## cobalt diselenide, (100) film, film thickness ~9 Å
rMS-RPBEl results
N(E) within ~0.2 eV of E$_{F}$: 0.557 states/eV per atom

## YScSb$_{2}$ in Pmmn, orthorhombic
r2SCAN+rVV10 results
N(E) within ~0.2 eV of E$_{F}$: 0.118 states/eV per atom

## AuCu$_{3}$Sn$_{2}$Bi$_{2}$ in P3m1, trigonal
r2SCAN results
N(E) within ~0.2 eV of E$_{F}$: 0.402 states/eV per atom

## YSc$_{2}$Hf$_{3}$N$_{6}$ in C2/m, monoclinic, (010)-oriented surface, film thickness 9.6 Å
r2SCAN results
N(E) within ~0.2 eV of E$_{F}$: 0.479 states/eV per atom

## TaNbMoCr in F-43m, cubic, (110)-oriented surface, film thickness 4.4 Å
HSE06 results
N(E) within ~0.2 eV of E$_{F}$: 0.910 states/eV per atom

## Ta4SiSe8 in F-43m, (001) surface, 15.5 Å film
LDA results
N(E) within ~0.2 eV of E$_{F}$: 0.362 states/eV per atom

## Ta$_{3}$TiVC$_{5}$ in I4mm, tetragonal, (110)-oriented surface, film thickness 8.7 Å
r2SCAN+SOC results
N(E) within ~0.2 eV of E$_{F}$: 0.375 states/eV per atom

## Sc$_{5}$GeS$_{4}$ in I4/m, tetragonal, (001)-oriented surface, film thickness 10.4 Å
HSE06 results
N(E) within ~0.2 eV of E$_{F}$: 0.302 states/eV per atom

## Sr2NiH5 in I4mm, (100) surface, 7.8 Å film
PBEsol results
N(E) within ~0.2 eV of E$_{F}$: 0.293 states/eV per atom

## MgPd$_{3}$Au$_{3}$ in P6$_{3}$/m, hexagonal, (10-10)-oriented surface, film thickness 12.8 Å
PBEsol results
N(E) within ~0.2 eV of E$_{F}$: 0.318 states/eV per atom

## CsCl-type uranium arsenide
PBEsol results
N(E) within ~0.2 eV of E$_{F}$: 2.359 states/eV per atom
avg. Fermi velocity v$_{F}$: 1.355 10⁵ m/s
spin polarization near E$_{F}$: 81.03 %
largest atomic spin magnetic moment: 2.171 μB
expt.: UAs (NaCl type, Fm-3m): ordered moment = 2.1 μB (for U, type f1 magnetic phase, neutron diffraction)

## Fe$_{2}$PtNi$_{4}$ in Cm, monoclinic, (010)-oriented surface, film thickness 5.1 Å
r2SCAN+rVV10 results
N(E) within ~0.2 eV of E$_{F}$: 0.814 states/eV per atom
spin polarization near E$_{F}$: -60.26 %
largest atomic spin magnetic moment: 3.396 μB